DFT results

Compound	Space group	Case	Theory	Remark	Surface energy γ [J/m^2]
La2Y2Ge2O	I4/mmm	(100) surface, 11.3 Å film	r²SCAN	-	1.07
Mg₂SSe₂Zn	Cmc2₁	(100) face, 18.5 Å thick film	PBEsol	-	0.50
Z-phase CrNTa	-	(101) face, 11.1 Å thick film	TM	doubtful: it includes the strain energy of another functional's geometry	4.04
C₅Ta₃W₂	Immm	(010) face, 6.6 Å thick film	HSE06	doubtful: it includes the strain energy of another functional's geometry	1.52
FrCdI3	C2/m	(001) surface, 12.2 Å film	r2SCAN+D3(BJ)-ATM	-	0.11
MgNd2TiO6	P21/c	(010) surface, 5.6 Å film	PBEsol	-	1.12
CdSSeZn	Pmn2₁	(100) face, 14.2 Å thick film	PBEsol	-	0.37
Hf₂PtSi₂	P4/mbm	(100) face, 6.3 Å thick film	r2SCAN+SOC	doubtful: it includes the strain energy of another functional's geometry	1.93
C₂CaCoFe	I-4m2	(100) face, 8.5 Å thick film	PBEsol	-	2.31
AsGa₂In₂P₃	P3m1	(11-20) face, 4.0 Å thick film	r²SCAN	-	0.50
NiO₆V₂	Amm2	(010) face, 10.7 Å thick film	PBEsol+U	doubtful: it includes the strain energy of another functional's geometry	0.57
La₂Mg₃Zn₃	R3m	(11-20) face, 7.5 Å thick film	PBEsol	-	0.99
TiAuZn2	F-43m	(110) surface, 6.6 Å film	HSE06	doubtful: it includes the strain energy of another functional's geometry	1.37
AlCoGe	P4/nmm	(100) face, 9.7 Å thick film	PET-OMat-S (machine-learned potential)	-	1.30
Pt₄Rh	R-3m	(10-11) face, 4.8 Å thick film	SOGGA	doubtful: it includes the strain energy of another functional's geometry	2.34
Ba₂O₆PrSb	R-3	(10-10) face, 3.5 Å thick film	PET-OMat-S+D3(BJ) (machine-learned potential)	-	1.11
AlMoRh₂	P4/mmm	(110) face, 6.0 Å thick film	vdW-DF-cx	doubtful: it includes the strain energy of another functional's geometry	2.91
In4GaNAs4	I-4	(100) surface, 13.6 Å film	PBEsol	-	0.87
PdSc₂Si₂	P4/mbm	(100) face, 9.5 Å thick film	LDA	doubtful: it includes the strain energy of another functional's geometry	1.97
monoclinic As₂Zn	-	(001) face, 3.9 Å thick film	PET-MAD-S 1.6+D3(BJ) (machine-learned potential)	-	0.72
BaGa₂IrPt	P4/nmm	(100) face, 10.9 Å thick film	PBEsol	-	1.11
BaCuGe3	I4mm	(100) surface, 4.5 Å film	HSE12s+SOC	doubtful: it includes the strain energy of another functional's geometry	0.66
O₃SrTi	R-3	(10-11) face, 8.9 Å thick film	PBEsol+U	doubtful: it includes the strain energy of another functional's geometry	0.96
HfNiRhSn	F-43m	(110) face, 4.5 Å thick film	HSE06	doubtful: it includes the strain energy of another functional's geometry	1.52
YNiCuSi2	I-4m2	(100) surface, 11.8 Å film	r²SCAN	-	1.87
La4Pd2Sn5	C2/m	(110) surface, 8.6 Å film	vdW-DF-C09	doubtful: it includes the strain energy of another functional's geometry	1.34
Ir₂Si	Fm-3m	(110) face, 11.9 Å thick film	r2SCAN+SOC	doubtful: it includes the strain energy of another functional's geometry	2.25
AgPt₄	C2/m	(001) face, 17.9 Å thick film	r2SCAN+rVV10	doubtful: it includes the strain energy of another functional's geometry	2.45
Mo₂Ta₃	I4/mmm	(110) face, 4.5 Å thick film	PBEsol	-	2.91
Al₅Fe₄Ir	P4/mmm	(110) face, 8.2 Å thick film	HISS	doubtful: it includes the strain energy of another functional's geometry	0.97
BiAlO3	Pnma	(100) surface, 8.1 Å film	BEEF-vdW	doubtful: it includes the strain energy of another functional's geometry	0.95
rock-salt ILi	-	(110) face, 6.3 Å thick film	HSE06	-	0.22